Crystal	Space group	Functional	Remark	Result
Ta<sub>2</sub>NiS<sub>6</sub>	C2/m	HSE	-	calculated least direct gap 0.77 eV; calculated band gap with spin-orbit coupling 0.24 eV; calculated least direct gap with spin-orbit coupling 0.78 eV
Eu2AsI	R-3m	HSE	-	calculated least direct gap 0.98 eV
Li<sub>2</sub>FeF<sub>5</sub>	C2/c	HSE	-	calculated least direct gap 4.98 eV
C<sub>5</sub>H<sub>13</sub>ClN<sub>2</sub>O<sub>2</sub>S	P2<sub>1</sub>/m	r2SCAN+rVV10	-	calculated least direct gap 5.86 eV
BiCdSe2Br	Pnma	HSE	-	calculated least direct gap 2.20 eV; calculated band gap with spin-orbit coupling 1.68 eV; calculated least direct gap with spin-orbit coupling 1.68 eV
K<sub>2</sub>SmTbO<sub>4</sub>	P2/m	HSE	4f levels left out	calculated least direct gap 5.35 eV
Eu<sub>2</sub>BiFeO<sub>7</sub>	Imma	HSE	-	calculated least direct gap 1.01 eV
neodymium aluminate	R-3c	HSE	4f levels left out	calculated least direct gap 5.78 eV
rutile-type calcium bromide	-	HSE	-	calculated least direct gap 5.81 eV; calculated band gap with spin-orbit coupling 5.79 eV
Cs<sub>2</sub>SnSb<sub>2</sub>	Ibam	r2SCAN+rVV10	-	calculated least direct gap 1.05 eV; calculated band gap with spin-orbit coupling 0.85 eV
rhombohedral Tl3Sc3US8	No. 166	HSE	-	calculated least direct gap 2.10 eV
vanadium oxydifluoride	P1	r2SCAN+U	-	calculated least direct gap 1.31 eV